Calculated properties

| crystal | space group | system | theory | electronic density of states near the Fermi level (within about 0.2 eV) [states/eV per atom] | Fermi-surface average of vF [10⁵ m/s] |
|---|---|---|---|---|---|
| BiCuLi2 | Fm-3m | - | r2SCAN+D3(BJ) | 0.311 | 7.263 |
| Ir3Ta | Pm-3m | on the lattice of HfIr3 | revPBE | 0.380 | 5.819 |